Computed values

According to ωB97X-D3(BJ), the gas-phase reaction between OsO4 and NH3 yielding the addition product OsO2(NH2O)(OH) has a Hirshfeld partial charge on the Os atom of the first reactant of 0.97 e, a d(H–N) of the reacting bond in the second reactant of 1.01 Å and a second-reactant Mayer bond order for the H–N bond that undergoes reaction of 1.00. According to LAK on r2SCAN geometries, an O atom (bonded to 1 In, 1 Ga and 2 Zn; 2.48 Å from the defect) at an O vacancy (charge +2; the missing O was bonded to 1 Ga and 3 Zn; nearest metals Zn at 2.0 Å, Zn at 2.5 Å, Zn at 2.7 Å, Ga at 2.8 Å and Ga at 3.1 Å) in amorphous In-Ga-Zn oxide (In:Ga:Zn = 1:3:6) (remark: such values missed their lab check; a learned potential made the glass; includes a lasting rearrangement of the glass; the sign means little, as η is near 1) has a NQCC C_Q for ¹⁷O of -1.52 MHz. According to r2SCAN-D4//PBE0-D3(BJ), the gas-phase reaction Si(NEt2)4 + H2S → Si(NEt2)3(SH) + HNEt2 (remark: not checked against measurements) has an enthalpy of reaction at 298 K of -8.8 kJ mol⁻¹. At the ωB97X-D3(BJ) level, gaseous BrF2 (name: bromine difluoride) shows a r(Br-F) (center to ligand) of 1.825 Å and an angle subtended at Br by two F atoms of 155 deg. According to r²SCAN, an In atom (bonded to 6 O; 2.96 Å from the defect) at an O vacancy holding two H (charge +2; as one H on metal and a hydroxyl; the missing O was bonded to 2 In, 1 Ga and 1 Zn; nearest metals Zn at 1.9 Å, In at 2.2 Å, Ga at 2.4 Å, In at 2.6 Å and Zn at 3.2 Å) in amorphous multicomponent oxide with In, Ga and Zn cations in a mole ratio of 2:1:2 (remark: not checked against measurements; a learned potential made the glass; without the cell's charged background, about 0.2 eV higher per unit of positive charge; with the core hole its sign may differ) has an initial-state In 1s core-level shift (CLS) from the mean In binding energy in the defect-free film of -0.46 eV and an In 1s BE shift (initial state only, same atom, defective minus pristine) of -0.06 eV. According to HSE06 on r2SCAN geometries, slip by 1/2[1-10] on (111) in Ge (Fd-3m) (in the glide set) (remark: not checked against measurements; the cell has little or no gap) has an unstable SFE with both in-plane and out-of-plane relaxation of 1726 mJ/m². At the r²SCAN level, an O atom (neighbours Ga at 1.85 Å (which has 4 O), Ga at 1.86 Å (3 O), Zn at 1.98 Å (4 O); 2.42 Å from the defect) at an O vacancy (charge +1; the missing O was bonded to 2 Ga and 2 Zn; nearest metals Ga at 1.6 Å, Zn at 1.9 Å, Zn at 2.4 Å, Ga at 2.4 Å and Zn at 3.5 Å) in am-InGaZnO4 (remark: a learned potential made the glass; this form is never the stable one in HSE06) shows a s contribution to the local spin moment in the PAW sphere of 0.005 electrons and an on-site p spin magnetisation within the PAW radius of 0.052 electrons. At the CCSD(T)//ωB97X-D3(BJ) level, the gas-phase dissociative electron attachment e⁻ + aniline → Ph⁻ + NH2 (remark: not checked against measurements) shows a thermochemical threshold at 0 K of 3.28 eV. According to r2SCAN+rVV10, lithium ad-atom on a single freestanding sheet of 2H-phase WSe2 has a ground-state charge for electron chemical potential at midgap of 1 e. According to r2SCAN+rVV10 with PBEsol's Born charges and ε∞, Ruddlesden-Popper Sr3Ti2O7 with 1 K for Sr and 1 Ta for Ti in 2 formula units (lowest arrangement found, stress-free, space group Amm2, the ideal Ruddlesden-Popper cell's axes a ≤ b, single domain at 0 K and fixed strain) (remark: this method missed its lab check; the cell is polar, so this may be a frozen ferroelectric's response) has a mean zero-frequency dielectric permittivity ε(0) of 89.6, a static dielectric constant along a of 124, a static permittivity in the b direction of 124 and a static relative permittivity along the c axis of 21.0. According to r2SCAN+rVV10//rev-vdW-DF2, a CHNH2 surface species on NiSi(010) with Ni and Si in the outermost layer (axis lengths b < a < c) (remark: the same calculation in rev-vdW-DF2 missed its lab check) has an E_f [CH4(g)/NH3(g)/H2(g) reference] of 0.36 eV. According to LAK ΔSCF on r2SCAN geometries, an O atom (neighbours Ga at 1.80 Å (which has 4 O), Ga at 1.92 Å (5 O), In at 2.11 Å (5 O); 3.92 Å from the defect) at interstitial H (charge -1; as H on metal; nearest metals In at 1.8 Å, Zn at 2.1 Å, In at 2.6 Å, Zn at 2.8 Å and In at 3.0 Å) in amorphous In-Ga-Zn oxide (In:Ga:Zn = 4:1:1) (remark: not checked against measurements; a learned potential made the glass; usually not the lowest form at this charge; without the cell's charged background, about 0.2 eV higher per unit of positive charge) has an O 1s BE shift vs. mean O BE of the defect-free film of 0.07 eV. At the LC-ωPBE-D3(BJ)/SMD//B3LYP-D4 level, In–N bond cleavage in In(OH)F(H2O)-NHIn(OH)2(H2O) (a cluster model of InN) by HF together with H3O⁺ in aqueous solution (microsolvated by 3 additional H2O, c(preassociated etchant) = 1 mol/L, entering ligand first adds to the metal center) (remark: this method missed its lab check; the change with temperature is unreliable; the metal has fewer neighbors than in many solids, so may react far more easily than its film; the metal may hold too few waters; ωB97M-V's barriers on metals are below measured ones; forms with a further bridge, which can be much lower, were left out) shows a log10 k (Eyring, per bond, k in s⁻¹, 80 °C, 1 M preassociated etchant) of 0.5. At the LDA level, In-doped wurtzite AlN with In on 16.7% of cation sites ((0001) epitaxial film, +1% biaxial strain, alloy modeled by one Al40In8N48 SQS, polarization reversal of 48 formula units along the lowest path found without constraints) (remark: not checked against measurements) shows a transition-state energy for polarization switching, relative to the initial polar state of 93.3 meV per formula unit. According to scalar-relativistic r2SCAN, a pair of neutral Li and Bi atoms in vacuum (lowest state found, impact parameter b = 0, vs. Ecm) (remark: not checked against measurements) has a minimum internuclear distance at a collision energy of 300 eV of 0.573 Å, a minimum internuclear distance at a collision energy of 1000 eV of 0.3696 Å and a minimum internuclear distance at a collision energy of 3000 eV of 0.230 Å. At the DD-PBE0 on r2SCAN+rVV10 geometries level, rutile TiO2–ZrO2 with (001) superlattice ordering (alternating 2 and 2 cation layers, stress-free, space group I-4) (remark: not checked against measurements) shows a computed band gap of 3.89 eV.